When the reaction Rh(EtCp)(cod)* + O* → Rh(cyclo[CCH2CH2CHCHCH2CH2CH])(EtCp)* + OH* on Rh(100) (cod: 1,5-cyclooctadiene) is calculated with harmonic transition-state theory on r2SCAN+rVV10//rev-vdW-DF2 (remark: the same calculation in rev-vdW-DF2 missed its lab check on barriers; an adsorbed state has a lower form, perhaps behind a barrier), the log10 of the forward reaction rate per site in s⁻¹ at unit coverages and 200 °C is -0.4, the log10 of the forward reaction rate per site in s⁻¹ at unit coverages and 300 °C is 1.8 and the log10 of the forward reaction rate per site in s⁻¹ at unit coverages and 400 °C is 3.4.
We ran harmonic transition-state theory on optB88-vdW//rev-vdW-DF2 on CH3OH* → CH3O* + H* on acac-precovered Mo(110) (2.3 acac/nm²) (1.75 nm² cell, acac: acetylacetonate) (remark: the same calculation in rev-vdW-DF2 missed its lab check on clean surfaces' barriers; the layer has a lower arrangement that the search missed; the barrier may be too high, as the path starts above the reactants' lowest state) and found that its decadic logarithm of the forward rate coefficient in s⁻¹ at 200 °C is 8.3, its decadic logarithm of the forward rate coefficient in s⁻¹ at 300 °C is 9.2, its decadic logarithm of the forward rate coefficient in s⁻¹ at 400 °C is 9.8 and its log10 of the site-normalized backward rate constant in s⁻¹ at unit coverages, 300 °C is -1.8.